Calculated properties

At the PBEsol level, MnFe2Co3 in P4/mmm shows a ΔEf of 0.0 eV per atom. According to vdW-DF3-opt2, In5NP4 in R3m (remark: doubtful: it includes the strain energy of another functional's geometry) has a ΔEf of -0.1 eV per atom. At the SevenNet-l3i5 (machine-learned potential) level, Ta10CoIr in C2/m shows a ΔEf of -0.1 eV per atom. According to LDA, ZrS2I2 in C2/m (remark: doubtful: it includes the strain energy of another functional's geometry) has a ΔEf of -1.3 eV per atom. At the PBEsol level, Al8As3PSb4 in C2 shows a ΔEf of -0.3 eV per atom. According to MACE-MPA-0 (machine-learned potential), Ag6InAl in R-3 has a ΔEf of 0.0 eV per atom. According to LDA, Y2Sc4Al3InN10 in C2/m (remark: doubtful: it includes the strain energy of another functional's geometry) has a ΔEf of -1.9 eV per atom. At the SCAN+rVV10 level, Cs2CdGeO4 in I-4 (remark: doubtful: it includes the strain energy of another functional's geometry) shows a ΔEf of -1.8 eV per atom. At the r2SCAN level, Sn3P4 in R-3m shows a ΔEf of 0.0 eV per atom. At the vdW-DF3-opt1 level, TaSi2C3 in Cmc21 (remark: doubtful: it includes the strain energy of another functional's geometry) shows a ΔEf of 0.0 eV per atom. According to PBEsol+D3, BaAg2SnS3Se in P1 (remark: doubtful: it includes the strain energy of another functional's geometry) has a ΔEf of -0.8 eV per atom. According to HSE06, Ru3GaAl2 in Cmmm (remark: doubtful: it includes the strain energy of another functional's geometry) has a ΔEf of -0.7 eV per atom. At the LDA level, Ba5Zn4Ga in P4/mmm (remark: doubtful: it includes the strain energy of another functional's geometry) shows a ΔEf of -0.1 eV per atom. At the mBEEF level, Sc6WSb2 in P-62m (remark: doubtful: it includes the strain energy of another functional's geometry) shows a ΔEf of -0.5 eV per atom. At the PET-MAD-S 1.6 (machine-learned potential) level, VMo in Pm-3m shows a ΔEf of -0.1 eV per atom. According to vdW-DF3-opt1, CsAuF6 in R-3m (remark: doubtful: it includes the strain energy of another functional's geometry) has a ΔEf of -1.6 eV per atom.